Computed values

| Compound | Symmetry | Theory | Remark | Result |
|---|---|---|---|---|
| BaZnOSe | Pm | SevenNet-l3i5 (machine-learned potential) | - | bulk elastic modulus 43 GPa |
| TiPtS4 | P2/m | PET-OMat-S (machine-learned potential) | doubtful: it includes the strain energy of another functional's geometry | ΔE_f -0.73 eV/atom |
| BaPbTi2O6 | P4/mmm | PBEsol | - | ρ_calc 7.249 g cm⁻³; average distance from each atom to its closest neighbor 2.129 angstrom; lattice parameter along the a axis 3.948 angstrom; c-axis lattice parameter 7.883 angstrom; mean bond length between the Pb site and its 12 nearest neighbours 2.778 angstrom |
| Sb2AlP2As | P3m1 | PBEsol | - | ρ_calc 4.039 g cm⁻³; average distance from each atom to its closest neighbor 2.516 angstrom; lattice parameter along the a axis 3.836 angstrom; c-axis lattice parameter 13.14 angstrom; mean bond length between the Sb site and its 4 nearest neighbours 2.865 angstrom |